Simulation summary

detailed balance with unit sticking on rev-vdW-DF2 gives SiH3N(C(CH3)(NCH(CH3)2))(CH(CH3)2) in the adsorbed state on (111)-oriented copper (remark: this method missed its lab check on binding energies; a lower, chelated state may have been missed) a desorption rate constant at 200 °C, log10(k/s⁻¹) of 9.8, a desorption rate constant at 300 °C, log10(k/s⁻¹) of 11.5 and a desorption rate constant at 400 °C, log10(k/s⁻¹) of 12.6. HISS gives a Ti atom occupying a La lattice site (Ti_{La}) in hexagonal La2O3 (spin magnetic moments of 1 and 0 μB in charge states +2 and +1, respectively) (remark: such values missed their lab check) an energy released on relaxing charge state +2 from the equilibrium geometry of charge state +1 to its own of 1.14 eV, a S (q = +2, from the q = +1 geometry) of 40, an accepting-mode phonon energy ħΩ for charge state +2, along the +2/+1 configuration coordinate of 24 meV, an energy released on relaxing charge state +1 from the equilibrium geometry of charge state +2 to its own of 1.23 eV, a S (q = +1, from the q = +2 geometry) of 40 and an accepting-mode phonon energy ħΩ for charge state +1, along the +2/+1 configuration coordinate of 26 meV. rev-vdW-DF2//r2SCAN+rVV10 gives the etch step (*Ge)(*Si)(*SiH)Ge(OH) + H2O(g) → (*Si)(*SiH)Ge(OH)2 + *GeH (H2O breaking the Ge-Ge back bond) on Si0.5Ge0.5(100)-2×1 with one H saturating the dangling bond of each dimer atom (initial d(Ge–O) = 1.81 Å, d(Ge–Si) = 2.40 and 2.47 Å, d(Ge–Ge) = 2.45 Å at the reacting Ge, cleaved bond 2.45 Å, cell area 1.22 nm²) (remark: r2SCAN+rVV10 missed its lab check on barriers; one random arrangement of the alloy) an intrinsic activation barrier (referenced to the adsorbed reactants) of 1.72 eV, a barrier height relative to the separated reactants of 1.26 eV and a reverse barrier height of 0.69 eV. optB86b-vdW on r2SCAN geometries gives a Ca atom occupying a Nb lattice site (Ca_{Nb}) in NNb (space group P-6m2) (remark: not checked against measurements; a structure wasn't relaxed in its final electronic state) a Ca impurity formation energy, referenced to bulk Ca and bulk Nb of 2.35 eV. r2SCAN+rVV10 predicts that a surface Si atom (bonded to 3 Co and 2 Si, and to Cl and W of the adsorbate; level with the adsorbate-free surface's top heavy atom; one of 2 alike) beside intact adsorbed WCl5 on clean Si-Co-Si trilayer-terminated CoSi2(111) (at a coverage of 0.91/nm²) (remark: may be in another magnetic state; at best metastable, as a reacted form is lower) has a shortest Si–Co bond of 2.24 Å, a d_max(Si–Co) of 2.29 Å, a d_min(Si–Si) of 2.58 Å, a longest Si-Si bond distance of 2.59 Å, a silicon–chlorine bond distance to the adsorbate of 2.27 Å and a silicon–tungsten bond distance to the adsorbate of 2.87 Å. HSE06+D3(BJ) predicts that an S vacancy plus H close to the interface between amorphous Al2O3 and a MoS2 monolayer (within 1L MoS2, 1.5 Å away from interface no. 1) (remark: one site in one model; a broken-symmetry spin state; not checked against measurements) has an energy required to remove the H atom to a free neutral atom at fixed defect charge -1 of 2.85 eV. HSE06 on r2SCAN geometries gives Si-doped GaP (F-43m, 7.7×10²⁰ cm⁻³, 3.12% of P sites substituted) (periodic charge-neutral doping, pristine r2SCAN lattice constants, SOC not included) (remark: not checked against measurements) a conduction band energy at the L point with respect to the CBM in the pristine host of 0.240 eV, a L-valley energy shift with respect to the CB edge due to doping of 0.006 eV, a height of the zone-center valley above the bottom of the conduction band in the pure host of 0.508 eV and a change in Γ-valley energy upon doping, measured from the conduction band edge of 0.113 eV. r²SCAN gives a Zn atom (bonded to 4 O; 2.11 Å from the defect) at an O vacancy (charge +2; the missing O was bonded to 2 Ga and 1 Zn; nearest metals Ga at 2.0 Å, Ga at 2.1 Å, Zn at 2.1 Å, Ga at 2.2 Å and Ga at 3.2 Å) in amorphous Ga-Zn-O with Ga:Zn = 1:1 (remark: such values missed their lab check; a learned potential made the glass; includes a lasting rearrangement of the glass) a nuclear quadrupole coupling constant C_Q of ⁶⁷Zn of -27.3 MHz and an electric field gradient asymmetry parameter of 0.52. r²SCAN predicts that the B–H complex (B_{Be}–H_{i}) in wurtzite BeO (lowest formation energy configuration for each q) (remark: the pair may not be bound; not checked against measurements) has a trap level E_t − E_v (2+/0) of 3.65 eV, a pressure coefficient of ε(+2/0) − E_V of 2 meV/GPa and a pressure derivative of the (+2/0) level depth below the conduction-band minimum of 47 meV/GPa. r²SCAN predicts that the Sn–C complex (Sn_{C}–C_{i}) in diamond (C) (charge -1, Cs symmetry, further mode above the host's phonon bands: the highest of 3 calculated, largest on a C with 4 C as neighbours) (remark: the defect has a further local mode, which wasn't calculated) has an ω_harm of 3398 1/cm. r2SCAN with HSE06 band edges gives S on O's site in alpha-Ga2O3 (space group R-3c) (remark: an unsure finite-size correction; such peaks were too low in GaN) an emission peak energy for radiative electron capture in charge state +5 of 1.94 eV. ωB97M-V/SMD//B3LYP-D4 predicts that the aqueous cleavage of the Si-O bond of Si(CH2CH2CF3)(CH3)2-OSiH3 (a cluster model of a silylated oxide or low-k film) by HF with H3O⁺ (3 further explicit waters, etchant at 1 mol/L, its parts already together, direct path with no adduct) (remark: this method missed its lab check) has an E_el(reactant complex) − E_el(separated reactants) of -38.0 kJ/mol, a TS ΔE_el vs. isolated reactants (Si-F forming, Si-O breaking, 3 H transfers) of 19.1 kJ/mol and an electronic energy of the product complex relative to the isolated reactants of -50.5 kJ/mol. detailed balance with unit sticking on rev-vdW-DF2 gives H2/Ni2Al3(10-11) (Al-terminated) (remark: this method missed its lab check on binding energies) a desorption rate constant at 200 °C, log10(k/s⁻¹) of 11.5, a desorption rate constant at 300 °C, log10(k/s⁻¹) of 11.4 and a desorption rate constant at 400 °C, log10(k/s⁻¹) of 11.3. transition-state theory on r2SCAN+rVV10 gives a single Au adatom on Al(110) (remark: this method missed its lab check on barriers) an adatom hop rate per path along the easy diffusion direction at 25 °C of 5.4 s⁻¹, an adatom hop rate per path along the easy diffusion direction at 100 °C of 1200 s⁻¹, an adatom hop rate per path along the easy diffusion direction at 250 °C of 530000 s⁻¹ and an adatom hop rate per path along the easy diffusion direction at 400 °C of 1.6e+07 s⁻¹. harmonic transition-state theory on optB88-vdW//rev-vdW-DF2 gives the reaction Ru(CH2CHCH2)2(cod)* → Ru(CH2CHCH2)(CH2CHCH)(cod)* + H* on Ru(0001) precovered with 7.5 O per nm² (1.59 nm² cell, cod: 1,5-cyclooctadiene) (remark: the same calculation in rev-vdW-DF2 missed its lab check on clean surfaces' barriers; any barrier to entering the layer is left out; may be too fast, as any rise to the separated fragments isn't counted) a log10 γ (reaction probability per gas-phase collision with the surface, no blocking by the layer, 300 °C) of 0.0. harmonic transition-state theory on RPBE//rev-vdW-DF2 gives the reaction Ta(N(CH3)2)5(NH3)* → Ta(HN(CH3)2)(N(CH3)2)4(NH2)* on N-terminated ε-TaN(10-11) (remark: further bonds break past the saddle) a log10 of the forward rate constant in s⁻¹ at 200 °C of -7.7, a log10 of the forward rate constant in s⁻¹ at 300 °C of -4.7, a log10 of the forward rate constant in s⁻¹ at 400 °C of -2.5 and a log10 of the reverse rate coefficient in s⁻¹ at 300 °C of -16.0.